First-principles data

La4N2Se3 (space group C2/c), N on Se's site, site 4e at 0 0.4 0.25 by r2SCAN+rVV10 with HSE06 band edges => transition level (+1/+3) above Ev 0.71 eV, transition level (+1/+3) below Ec 1.68 eV, transition level (-1/+1) above Ev 0.88 eV, transition level (-1/+1) below Ec 1.50 eV
BaZrO3 (space group #167), N_O by r2SCAN with HSE06 band edges (remark: further charges may be stable) => acceptor ionization energy (-1/0) 1.93 eV, acceptor level (-1/0) below Ec 2.77 eV